First-principles data

elementary step CH<sub>3</sub>C(C)CHC(C)CH<sub>3</sub>* → CH<sub>3</sub>C(C)CH* + CH<sub>3</sub>CC* over Ru(0001) in the presence of 2.0 preadsorbed CN species per nm², in-plane cell area 1.02 nm² by r2SCAN+rVV10//rev-vdW-DF2 (remark: the same calculation in rev-vdW-DF2 missed its lab check on clean surfaces' barriers) -> intrinsic activation energy of the surface step, from the adsorbed reactant 1.52 eV, activation energy of the reverse reaction from the separately adsorbed products 1.04 eV, transition-state energy relative to that on the clean surface, both referenced to the gas phase 0.06 eV
single Cr adatom on freestanding graphene with one C vacancy, lattice expanded 2% in both in-plane directions by r2SCAN+rVV10 (remark: this method missed its lab check) -> E<sub>ads</sub> at the most favorable site, referenced to the isolated atom, positive for binding 6.46 eV, saddle-point energy for permeation relative to the free atom -3.83 eV, most favourable site energy per Cr atom relative to bulk Cr -2.71 eV, E<sub>TS</sub> for penetration vs. bulk Cr -0.08 eV
α-cristobalite SiO2(101) with 4.9 single silanols per nm², reaction O-Hf(MeCp)2(OMe)* + O3 → O-Hf(MeCp)(OMe)(MeCpO3)* (oxidant's insertion; following O-H* + Hf(MeCp)2Me(OMe) → O-Hf(MeCp)2(OMe)* + CH4; the grafted Hf is bonded to one O of the surface), 1.63 nm² cell by HSE06-D3(BJ)//r2SCAN+rVV10 (remark: not checked against measurements) -> precursor-state adsorption energy before reaction (negative = bound) -0.21 eV, reaction energy relative to the separated reactants -1.04 eV, reaction energy for the lowest-energy site found, from separated reactants to product -1.45 eV
splitting of Si(OSiH<sub>3</sub>)<sub>2</sub>(CH<sub>3</sub>)–OSiH<sub>3</sub> (a cluster mimicking low-k organosilica) at the Si–O bond by NH<sub>2</sub>O⁻ under aqueous conditions, 3 additional explicit H₂O, etchant at 1 mol L⁻¹, associative reaction path by LC-ωPBE-D3(BJ)/SMD//B3LYP-D4 (remark: this method missed its lab check) -> Gibbs energy of activation at 25 °C taken as the largest increase from the reactants or any preceding minimum 51.8 kJ mol⁻¹, base-10 logarithm of the per-bond Eyring rate in s⁻¹ at 25 °C and an etchant concentration of 1 mol L⁻¹ 3.7
dimerized Si<sub>0.5</sub>Ge<sub>0.5</sub>(100) (2×1) precovered with one H per dimer atom and loaded with an additional 2.4 HCl per nm², recoil ejection of GeH2 from the surface, COM kick to GeH<sub>2</sub> along the outward normal, 2 Ge-Ge bonds to slab, group's Ge at depth 3.11 Å from topmost atom, A<sub>cell</sub> = 1.22 nm², T = 0 K by r2SCAN molecular dynamics (remark: not checked against measurements) -> outward translational energy of desorbed GeH<sub>2</sub> (estimated, 5.174 eV recoil) 0.30 eV, outward translational energy of desorbed GeH<sub>2</sub> (estimated, 6.251 eV recoil) 1.46 eV
amorphous multicomponent oxide with In, Ga and Zn cations in a mole ratio of 2:1:1, Zn atom (bonded to 4 O; 2.62 Å from the defect) at interstitial H (charge -1; as H on metal; nearest metals Ga at 1.8 Å, In at 2.1 Å, Zn at 2.6 Å, Zn at 2.7 Å and In at 3.0 Å) by r²SCAN (remark: such values missed their lab check; a learned potential made the glass; usually not the lowest form at this charge) -> zinc-67 quadrupolar coupling C_Q 10.4 MHz, quadrupole asymmetry parameter η 0.42
a-HfO<sub>2</sub> with an OH site density of 6.7 sites/nm², reaction O-[C3H9Si]* + HfCp2Me2 → O-Hf(C5H5)2Me* + [C3H9Si]Me (HfCp2Me2 = bis(cyclopentadienyl)dimethylhafnium) at a full inhibitor layer of (dimethylamino)trimethylsilane (bound by SiMe3(NMe2) + H* → SiC3H9* + C2H7N; 2.5 per nm²), in-plane cell area 1.19 nm², pressure of the gas 10 Pa by transition-state theory on HSE06-D3(BJ)//r2SCAN+rVV10 (remark: not checked against measurements; from a constrained structure, not a true saddle; one patch of a glass that a learned potential made; the final products' energy is unknown; with estimated vibrations) -> log10 of the net rate per site in s⁻¹ at 150 °C, for this reaction in the absence of competing ones -39.2, log10 of the net rate per site in s⁻¹ at 250 °C, for this reaction in the absence of competing ones -32.2, log10 of the net rate per site in s⁻¹ at 350 °C, for this reaction in the absence of competing ones -27.5
amorphous InGaZnO4 of low density (5.53 g/cm³), O atom (bonded to 2 In and 1 Zn; 3.31 Å from the defect) at an O vacancy (charge 0; the missing O was bonded to 3 In; nearest metals In at 1.8 Å, In at 2.3 Å, In at 2.3 Å, Ga at 3.6 Å and Zn at 3.6 Å) by r²SCAN (remark: not checked against measurements; a learned potential made the glass; with the core hole its sign may differ) -> initial-state O 1s binding energy relative to the average for oxygen in the defect-free film -0.11 eV, initial-state ΔBE(O 1s) vs. the same atom without the defect 0.12 eV